Simulation summary

According to DFT (r2SCAN), N-doped amorphous In-Zn-O (one N_O, In:Zn = 1:1) (charge +1, as N bonded to an O, with O bonded to In at 2.20 Å, In at 2.20 Å, and N bonded to Zn at 1.97 Å, In at 2.10 Å, In at 2.25 Å) (remark: a learned potential made the glass) has an oxygen–nitrogen bond length of 1.492 Å, a largest harmonic vibrational wavenumber with only the defect atoms free to move of 820 cm⁻¹, a Bader charge of that O of -0.88 e and a Bader charge of that N of -0.85 e.
At the r²SCAN+rVV10 level, the reaction P=O + NH3 → P(NH2)-OH of one molecule with one P=O bond in BPSG dielectric containing three boron and two phosphorus atoms per 14 silicon atoms (represented by Si28B6P4O75) (at one 1.45 Å bond picked as typical, with the attacked P bonded to O at 1.45, O at 1.56, O at 1.56 and O at 1.58 Å, and the double bond's O to 1 P) (remark: the glass is a bond-switching model; other bonds change too) shows a zero-point contribution to the precursor-state energy (referenced to the gas-phase molecule and pristine glass) of 0.19 eV.
At the r²SCAN+rVV10//rev-vdW-DF2 level, SiH2Cl2* → SiH2Cl* + Cl* on Co-precovered Co/Si-terminated CoSi(100) (20.5 Co/nm²) (1.17 nm² cell) (remark: not checked against measurements; the energy of spin polarization is rev-vdW-DF2's; it may split as it lands; an adsorbed state may be short-lived; the slab's lower magnetic state isn't used) shows a ΔE of reaction with adsorbates at infinite separation of -2.86 eV.
According to ωB97M-V//ωB97X-D3(BJ), gaseous AsBr3 (name: arsenic tribromide) has an As 4p AO contribution to the excess-electron MO (optimized anion) of 68 %, a Br 4p AO contribution to the excess-electron MO (optimized anion) of 30 % and an RMS radius of the excess-electron orbital in the relaxed anion of 2.0 Å.